Calculated properties

We ran RPBE ΔSCF on r²SCAN+rVV10 geometries on a surface Co atom (bonded to 7 Si, and to Ti of the adsorbate; 0.4 Å below the adsorbate-free surface's top heavy atom) beside intact adsorbed TiCl4 on uncovered (111) face of CoSi2 with a terminal silicon–cobalt–silicon trilayer (coverage 0.91 per nm²) (remark: its lab check passed, but had no case like this; its calibration, in a metal, may not carry over; at best metastable, as a reacted form is lower) and found that its binding energy Eb of the cobalt 2p3/2 level with respect to the Fermi energy after calibration to one experimental line is 778.79 eV.
When a surface Co atom (bonded to 9 Co, and to S of the adsorbate; 0.1 Å above the adsorbate-free surface's top heavy atom; one of 3 alike) beside reacted EtSH (split into C2H5S (on Co) and H (on Co)) on bare Co(0001) surface (coverage 1.19 per nm²) is calculated with r²SCAN ΔSCF on r²SCAN+rVV10 geometries (remark: its lab check passed, but had no case like this; its calibration, in a metal, may not carry over; other products may be lower; about the mean of a spin-split line), the binding energy Eb of the cobalt 2p3/2 level with respect to the Fermi energy after calibration to one experimental line is 778.32 eV.